[MACE-MPA-0 (machine-learned potential)] SrAgZnSi2 (space group I-4m2), (100) surface, 8.5 Å film: γ_surf = 0.91 J m⁻²